Computed values

compound & symmetry & system & theory & remark & result \\
\hline
an S vacancy near the interface of amorphous HfO2 on monolayer MoS2 & - & 1.5 Å into the monolayer MoS2 from interface 2, total charge +1, reaction: H in the S vacancy → the vacancy + H on a nearby anion & HISS + transition-state theory with a kT/h prefactor & one path at one site in one model; the products have a lower arrangement; not checked against measurements & log10(k_rev/s⁻¹) with zero-point energy correction at 125 °C -20.0; log10(k_rev/s⁻¹) with zero-point energy correction at 400 °C -6.3 \\
rhombohedral lanthanum aluminate & - & gold in an interstitial position, under the most favourable growth conditions for the dopant, Δμ_Au = 0 eV relative to the elemental phase & r2SCAN with HSE06 band edges & a lower state may be missing; not checked against measurements & formation energy in the +2 charge state with the Fermi level at the valence band maximum 4.56 eV; formation energy in the +1 charge state with the Fermi level at the valence band maximum 6.75 eV; formation energy in the 0 charge state with the Fermi level at the valence band maximum 11.05 eV; formation energy (E_F = E_g/2) 9.41 eV \\
Ge(111) with a single hydrogen atom chemisorbed on each first-layer germanium atom & - & etch step (*Ge)GeCl3 + HF(g) → *GeH + GeCl3F(g) (HF breaking the last Ge-Ge back bond), 1.25 nm² slab model & RPBE//r2SCAN+rVV10 & not checked against measurements & initial-state adsorption energy E_ad (negative for binding) -0.04 eV; relative energy of the separated products (separated reactants = 0) 0.00 eV; energy change on forming the adsorbed products from the separated reactants 0.17 eV; E_des of the gaseous product -0.18 eV \\
amorphous In-Ga-Zn oxide (In:Ga:Zn = 2:1:3) & - & Zn atom (bonded to 4 O; 3.98 Å from the defect) at an O vacancy (charge 0; the missing O was bonded to 3 In and 1 Zn; nearest metals Zn at 1.9 Å, In at 1.9 Å, In at 2.1 Å, In at 2.3 Å and Ga at 3.3 Å) & r²SCAN & not checked against measurements; a learned potential made the glass; with the core hole its sign may differ & initial-state contribution to the Zn 1s binding energy shift from the average over Zn atoms in the defect-free film 0.22 eV; Zn 1s binding energy shift in the initial-state approximation, relative to the same atom without the defect -0.04 eV \\
ZrN (zirconium nitride) & Fm-3m & vacancy-mediated lanthanum diffusion, substitutional on the Zr site, paired with V_Zr & optB86b-vdW on r2SCAN geometries & the same calculation in r2SCAN missed its lab check & diffusion activation energy at constant vacancy concentration 4.20 eV \\
NbAs (niobium arsenide) & I4_1md & suspended (001)-oriented film, 2.95 nm in thickness,, asymmetric slab of 20 atomic layers, Nb-terminated top surface with an ordered N adlayer at 8.3 atoms/nm², T = 300 K, transport along the lower-conductance in-plane <100> direction, projected onto atomic spheres & r²SCAN & - & fraction of the ballistic conductance carried by layer 12 from the top (As) 0.7 %; fraction of the ballistic conductance carried by layer 13 from the top (Nb) 4.7 %; fraction of the ballistic conductance carried by layer 14 from the top (As) 1.3 %; fraction of the ballistic conductance carried by layer 15 from the top (Nb) 8.2 %; fraction of the ballistic conductance carried by layer 16 from the top (As) 1.0 %; fraction of the ballistic conductance carried by layer 17 from the top (Nb) 7.1 % \\
Mn substitution for Al at the coincidence-lattice interface between RhAl(110) and O-terminated α-quartz SiO2(0001) & - & on the most loosely packed Al site, 1.25 nm²/solute, 10:6 matched surface cells, rotated 0°, SiO2 strained by 0.9%/-1.1% & r²SCAN & not checked against measurements; an idealized interface, with no sites tried inside the SiO2; the partner has distorted & energy of the segregated solute minus that of the solute on a substitutional site in bulk RhAl 0.47 eV \\
zincblende gallium arsenide & F-43m & silicon in an interstitial position, BTE-RTA at 300 K, neutral defect density of 1e20 cm^-3 & r2SCAN + T-matrix and Boltzmann transport & this method missed its lab check; its structure depends on the supercell's size & 50% accumulation frequency of the lattice thermal conductivity 2.3 THz; phonon mean free path Λ corresponding to a normalized cumulative thermal conductivity of 50% 48 nm \\
an SnS-type monolayer of PbGeTe2 (Ge and Te above, Pb and Te below) & - & uniform polarization reversal at fixed lattice, s is the path length over all atoms & r2SCAN+rVV10 & not checked against measurements & energy at reaction coordinate s = 0.13 Å with respect to the initial structure 19.5 meV per 4-atom cell; energy at reaction coordinate s = 0.25 Å with respect to the initial structure 54.3 meV per 4-atom cell; energy at reaction coordinate s = 0.38 Å with respect to the initial structure 82.5 meV per 4-atom cell; energy at reaction coordinate s = 0.51 Å with respect to the initial structure 92.8 meV per 4-atom cell; energy at reaction coordinate s = 0.61 Å with respect to the initial structure 87.6 meV per 4-atom cell; energy at reaction coordinate s = 0.7 Å with respect to the initial structure 72.1 meV per 4-atom cell \\
Nb-doped In2O3 (Ia-3, 4.8×10²⁰ cm⁻³, 1.56% of In sites substituted) & - & periodic array of neutral dopants, site beside 6 O, at the undoped r2SCAN lattice, site symmetry 2 & r²SCAN & not checked against measurements & linear lattice strain per unit dopant concentration 2.52 Å³; calculated lattice-strain component of ΔE_g upon doping -0.020 eV \\
TaN (tantalum nitride) & P-6m2 & suspended (10-10)-oriented film, 3.05 nm in thickness,, 24-atomic-layer slab, asymmetrically terminated, topmost layer Ta & PBEsol on rescaled r2SCAN geometries & this method missed its lab check on elements' work functions & (Φ_top + Φ_bottom)/2 5.45 eV \\
amorphous SiO2 with 2.1 OSiMe3 and 2.1 OH per nm² & - & etch step (*O)3Si(OSi(CH3)3) + HF(g) + H2O(g) → (*O)2SiF(OSi(CH3)3) + *OH + H2O(g) (HF breaking the Si-O back bond, with H2O as the proton's relay), at the Si that starts bonded to O at 1.59, O at 1.61, O at 1.65 and O at 1.65 Å, whose 1.61 Å bond breaks, 1.45 nm² cell & r2SCAN+rVV10 & one patch of a glass that a learned potential made; one site of one small amorphous model; the saddle covers only part of the step; so low a frequency is only rough & lower bound for the imaginary wavenumber at the transition state 199 cm^-1 \\
HfO2 (hafnium oxide) & Pca2_1 & complex of titanium incorporated on the hafnium sublattice and yttrium incorporated on the hafnium sublattice, charge 0, spin 1/2, about C1 symmetry, nucleus: Ti with 7 O at 1.88 to 2.29 Å, part of the defect, 2.15 Å from the atom with the most spin & HSE & transition-metal guests' couplings missed their lab check; a lower, rearranged state exists; much of the isotropic part may be the PAW potential's error; the electron may be partly the host's own; the orbital term is left out, and may be large & principal value of A(⁴⁷Ti) with the smallest magnitude 2.99 MHz; ⁴⁷Ti hyperfine matrix eigenvalue with the second-largest absolute value 3.50 MHz; principal value of A(⁴⁷Ti) with the largest magnitude 3.98 MHz; a_iso^core(⁴⁷Ti) -2.10 MHz \\
thermal ALD of CuAl2 on Al-terminated θ-CuAl2(001) from [Cu(iPr-amd)]2, then AlH3(N(CH3)3) & - & doses: 10 Pa for 2 s then 100 Pa for 10 s, with 5 s purges, iPr-amd: N,N'-diisopropylacetamidinate & a mean-field microkinetic model on r2SCAN+rVV10//rev-vdW-DF2 (worse than guessing on published processes) & this model missed its lab check; the precursor already loosens a ligand as it lands; the model has no sink for the precursor's carbon, so any that stays limits growth; saturation is unsure, as dense layers rebuild the surface; the cycles deposit an excess of the co-reactant's metal, with solid AlN favoured; the co-reactant alone keeps depositing its own metal & net growth per cycle (GPC) of Cu at 100 °C 0.0099 atoms/nm² \\
alpha-Al2O3 & R-3c & Cl on O's site next to Hf on Al's site, in its lowest form at each charge & r²SCAN & the pair may not be bound; not checked against measurements & lowest diagonal component of the elastic dipole tensor in its principal axes, for charge state +2 and a Fermi level at the valence band edge (positive if it swells the crystal) 25.4 eV; median eigenvalue of P_ij for q = +2 and E_F = E_v (positive = lattice expansion) 32.4 eV; highest principal component of the elastic dipole tensor, P_max (charge state +2, Fermi level at the valence band maximum, positive for expansion of the host) 44.6 eV \\
gas-phase protolysis Rh(EtCp)(chd) + PH3 → Rh(PH2)(chd) + EtCpH & - & EtCpH: 1-ethylcyclopentadiene, chd: 1,3-cyclohexadiene & transition-state theory with Eckart tunneling on ωB97M-V//ωB97X-D3(BJ) & this method missed its lab check on rates & decadic logarithm of the reaction rate constant in cm³ per molecule per second at 100 °C in the high-pressure limit -32.5; decadic logarithm of the reaction rate constant in cm³ per molecule per second at 200 °C in the high-pressure limit -28.5; decadic logarithm of the reaction rate constant in cm³ per molecule per second at 300 °C in the high-pressure limit -25.9; decadic logarithm of the reaction rate constant in cm³ per molecule per second at 400 °C in the high-pressure limit -24.1 \\